Crystal	Space group	System	Method	Remark	Result	experimental value
NbAg3	Pm-3m	on the lattice of VAg3	MACE-MPA-0 (machine-learned potential)	-	minimum optical phonon frequency ω_min at the Γ point (imaginary modes negative) 99.25 cm^-1	-
B2 MnHg	-	-	MACE-MPA-0 (machine-learned potential)	not the ground state	heat of formation 0.29 eV per atom	formation enthalpy -1 kcal/mol
MnFe	Pm-3m	-	PBEsol	-	lattice parameter a 2.772 angstrom; theoretical density 8.636 g/cm3; average nearest-neighbor distance 2.401 angstrom	-
Pb2SnTiO6	Pmm2	-	HSE06	-	calculated E_gap 3.09 eV	-